First-principles data

At the rev-vdW-DF2//r2SCAN+rVV10 level, the reaction [C2H5O]* + Ru(EtCp)2 → EtCp* + [C2H5O]Ru(EtCp) (Ru(EtCp)2 = bis(ethylcyclopentadienyl)ruthenium) at a full inhibitor layer of ethanol (bound by EtOH + OH* → C2H5O* + H2O; 5.4 per nm²), less one molecule per cell, on amorphous Al$_2$O$_3$ surface with an OH density of 7.2 nm⁻² (in-plane cell area 1.11 nm²) (remark: not checked against measurements; one patch of a glass that a learned potential made; the slab has a lower form) shows a reaction energy between isolated reactants and isolated products of 3.59 eV.

According to DD-r2SCAN, a vacancy of O next to interstitial H in HfZrO4 in Pc (an ordered alloy, in its lowest form at each charge) (remark: not checked against measurements) has a minimum eigenvalue of the elastic dipole tensor P(q = -3), electron chemical potential at the VBM (positive for a defect that expands the host) of -5.5 eV, an intermediate principal value of the elastic dipole tensor (positive = expansive) for charge state -3, Fermi level at the VBM of 9.6 eV and a largest elastic dipole eigenvalue at charge -3, Fermi energy at the valence-band maximum (positive if the lattice expands) of 15.5 eV.

According to DFT (PBEsol), polar orthorhombic Hf$_{0.5}$Zr$_{0.5}$O$_2$ whose cation sites are 6.25% La and 3.12% Si, with 1.56% of the O sites vacant to compensate (mechanically free, single Zr$_{15}$Hf$_{14}$La$_2$SiO$_{63}$ SQS, monodomain, long axis as 1, polarization as 3, sign of P taken from the fluorite reference) (remark: not checked against measurements) has a piezoelectric tensor element e33 of -1.05 C/m², a piezoelectric tensor element e31 of -0.88 C/m², a piezoelectric tensor element e32 of -1.37 C/m², a piezoelectric tensor element e15 of 0.07 C/m² and a piezoelectric tensor element e24 of 0.78 C/m².

At the LAK level, interstitial nitrogen in an m-ZrO$_2$(010) stack contacted on both sides by TiN(001) electrodes, with an O excess of 5.5 nm⁻² (interface 1, 0.7 Å from the electrode's surface plane, 9.2×10¹³ /cm²) (remark: one site in one model) shows a defect-to-electrode electron transfer (Bader charge analysis) of -0.97 and a nitrogen Bader charge of -1.00 e.

At the r2SCAN meta-GGA level, the 96 O atoms in amorphous InGaZnO$_4$ generated with a cooling rate of 270 K/ps (undefected host, quenched structure no. 2) (remark: not checked against measurements; a learned potential made the glass) shows a mean initial-state O 1s BE shift from the all-site mean for the 12 sites with 1 In, 1 Ga and 2 Zn nearest neighbours of 0.27 eV and an initial-state ΔBE(O 1s), avg. of the 3 atoms bonded to 1 In + 2 Zn vs. avg. of all O of -0.40 eV.

According to DD-PBE0, O at an interstitial site in amorphous In-Zn oxide (In:Zn = 5:1 at. ratio) (at a site where it rests at charge 0 as a peroxide ion, with O bonded to Zn at 1.98 Å, Zn at 2.05 Å, In at 2.22 Å, and O bonded to Zn at 2.01 Å, In at 2.42 Å, In at 2.44 Å) (remark: a learned potential made the glass; not checked against measurements, and a related check on crystals missed; a single hole may be bound too weakly; one site in one model; includes a lasting rearrangement of the glass) has an E$_{CBM}$ - E(-/2-) of 1.21 eV and an E(-/2-) - E$_{VBM}$ of 1.33 eV.

At the r2SCAN+rVV10 level, the reaction Cl* + H* → HCl(g) (recombinative desorption) at the two atoms of one dimer (Si-Cl and Si-H) on hydrogen-covered Si$_{0.25}$Ge$_{0.75}$ (001) surface with 2×1 periodicity, apart from the reaction site (in-plane supercell area 2.51 nm²) (remark: one random arrangement of the alloy) shows a ZPE correction to E$_a$ of -0.05 eV and a zero-point energy correction to the reaction energy to the separated products of -0.08 eV.

According to scalar-relativistic r2SCAN, the Fe–Au pair (neutral atoms, isolated) (sign convention: + for a positive Au end, state: lowest found) has a dipole at 0.35 Å internuclear separation of 0.90 D, a dipole at 0.4 Å internuclear separation of 2.37 D, a dipole at 0.45 Å internuclear separation of 3.16 D, a dipole at 0.5 Å internuclear separation of 3.24 D, a dipole at 0.6 Å internuclear separation of -0.78 D and a dipole at 0.7 Å internuclear separation of 0.50 D.

At the PBEsol with a finer k-mesh on r2SCAN+rVV10 geometries level, a shorted capacitor of polar (Pca21) HfO2 (001) between Ni-ended NiSi2(001) electrodes (8 cation planes thick, fluorite-type NiSi2 strained to fit the film, abrupt single-domain model, polarization counted from cubic fluorite) (remark: the same calculation in r2SCAN+rVV10 missed its lab check; the electrode is strained by up to 6.7%; includes any change in the interface's bonding) shows an electron barrier change ΔΦ$_n$ upon polarization switching (away from the electrode minus toward it) of -0.10 eV.

According to PW6B95-D3(BJ)//ωB97X-D3(BJ), the gas-phase reaction Hf(CH3O)(MeCp)2(CH3) + cyclo[CH2SiH2CH2SiH2] → Hf(CH2SiH2CH2SiH2CH3)(CH3O)(MeCp)2 (second reactant: a molecular model of a carbosilane ring of two Si; surface modeled: a low-k organosilicate) (remark: not checked against measurements) has a molar reaction enthalpy Δ$_r$H at T = 298 K of -108.1 kJ/mol.

At the LAK level, a Mo(110)/a-Al$_2$O$_3$/Mo(110) MIM stack with an additional O areal density of 6.2 nm⁻² (interface ID: 2) (remark: one small model of the interface; the same calculation in HSE06 failed its lab check) shows an oxide conduction band minimum relative to the Fermi level of 1.44 eV.

At the harmonic transition-state theory on optB88-vdW//rev-vdW-DF2 level, COOH* → CO$_2$* + H* on the Mo/Si-terminated (110) surface of tetragonal MoSi$_2$ (remark: the same calculation in rev-vdW-DF2 missed its lab check on barriers) shows a log10 k$_f$(200 °C) in s⁻¹ of 5.5, a log10 k$_f$(300 °C) in s⁻¹ of 6.9, a log10 k$_f$(400 °C) in s⁻¹ of 7.9 and a log10(k$_{rev}$/s⁻¹) at 300 °C, per site at unit coverages of 2.6.

According to a collision-limit estimate on r2SCAN-D4//PBE0-D3(BJ), the gas-phase reaction CH2 → CH + H (remark: not checked against measurements; the program warned about an electronic state) has an upper-bound log10 k(p→∞) at 200 °C, with k in s⁻¹ of -34.0, an upper-bound log10 k(p→∞) at 300 °C, with k in s⁻¹ of -25.3 and an upper-bound log10 k(p→∞) at 400 °C, with k in s⁻¹ of -19.1.

According to B3LYP-D4/C-PCM, water attack on Si(OH)$_3$-OH with Si–O bond rupture under aqueous conditions (in neat water with 3 additional explicit waters, associative route) (remark: this method missed its lab check) has a G(top) − G(bottom) at 25 °C for the two points that set the ωB97M-V barrier of 92.9 kJ/mol.

At the LAK + Boltzmann transport with a constant relaxation time level, ZrOsGe in P-62m (r2SCAN structure) (remark: the same calculation in r2SCAN missed its lab check on Hall coefficients for a constant mean free path; a component's sign depends on the scattering that is assumed; so anisotropic that a polycrystal's value can lie far from the mean) shows an initial slope dρ_H/dB of the ordinary Hall resistivity for B ∥ a at 295 K (negative if electron-like) of 0.450 ×10⁻¹⁰ m³/C, an initial slope dρ_H/dB of the ordinary Hall resistivity at 295 K for B ∥ c (negative if electron-like) of -15.7 ×10⁻¹⁰ m³/C and an orientation-averaged normal Hall coefficient at 295 K (low field, negative for n-type conduction) of -4.95 ×10⁻¹⁰ m³/C.

According to LAK on r2SCAN geometries, a Zn atom (bonded to 5 O; to 4 O without the defect; 3.27 Å from the defect) at interstitial H (charge -1; as H on metal; nearest metals Zn at 1.6 Å, In at 2.3 Å, In at 2.5 Å, Zn at 2.8 Å and In at 3.1 Å) in amorphous indium zinc oxide with an atomic In:Zn ratio of 1:2 (remark: such values missed their lab check; a learned potential made the glass; the structure isn't a minimum in HSE06; usually not the lowest form at this charge; includes a lasting rearrangement of the glass) has a ⁶⁷Zn C_Q of 11.8 MHz.